First-principles data

| formula | symmetry | system | functional | calculated energy band gap [eV] |
|---|---|---|---|---|
| Al4Se3S2 | C2/m | - | DFT (PBEsol) | 0.00 |
| Na2MnF6 | P-31m | spins alternating (0001) planes | DFT (PBEsol) | 2.49 |
| NiInSn | R3m | - | PBEsol+DMFT | 0.00 |
| Li4MnVAs3O12 | P1 | - | HSE06 hybrid DFT | 2.51 |